Mg2Zn2STe3 [Pmm2, #25]; PBEsol+D3(BJ); calculated band-gap energy: 1.23 eV
AuAs [Cmcm, #63], using the AuSb cell parameters; PBEsol; DOS near EF (about ±0.2 eV): 0.451 states/eV per atom; Fermi-surface average of vF: 5.771 10⁵ m/s
HfZr3CN3 [P3m1, #156]; r2SCAN; electron-phonon resistivity at 300 K: 26.2 μΩ-cm
MgCaTe2 [P4/mmm]; r2SCAN; crystallographic density Dx: 4.474 g/cm3; mean NN distance: 3.093 Å; lattice parameter a: 4.375 Å; c lattice constant: 6.198 Å; average Mg-site bond length (6 nearest neighbors): 3.095 Å
Y2Ni4Ge2SbAs [Amm2, #38]; PBEsol; crystallographic density Dx: 7.623 g/cm3; mean NN distance: 2.483 Å; lattice parameter a: 5.789 Å; lattice constant b: 5.796 Å; c lattice constant: 9.796 Å; average distance between As and its 5 nearest neighbours: 2.346 Å
In2GaAlN4 [P-42m]; PBEsol on HSE06 bands + spin-orbit coupling; electron mobility averaged over all directions at room temperature: 1499 cm²/Vs; electron mobility (⊥ c, 300 K): 1537 cm²/Vs; electron mobility parallel to c at room temperature: 1424 cm²/Vs; average electron mobility in the strained plane at room temperature: 1537 cm²/Vs; out-of-plane electron mobility at room temperature under in-plane strain: 1424 cm²/Vs; direction-averaged hole drift mobility at room temperature: 64.21 cm²/Vs
Li2AlIrO4 [P2/m, #10], -1% biaxial strain parallel to (100); MACE-MPA-0 (machine-learned potential); strain energy: 2.207 meV per atom; mean biaxial stress (tension positive): -3.973 GPa
ZnMoN2 [P63/mmc], +1.5% biaxial strain in the (10-10) plane; LDA; mean atomic volume: 9.7 A^3/atom